When gaseous SnH3(NCO) (name: trihydrido(isocyanato)tin) is calculated with binary-encounter-Bethe (BEB) theory on G0W0 levels//ωB97X-D3(BJ) (remark: not checked against measurements), the electron energy at the peak of the ionization cross section is 74 eV.
We ran binary-encounter-Bethe (BEB) theory on G0W0 levels//ωB97X-D3(BJ) on gaseous AlCl2(OtBu) (name: (tert-butoxo)dichloroaluminium) (remark: not checked against measurements) and found that its electron energy at the peak of the ionization cross section is 73 eV.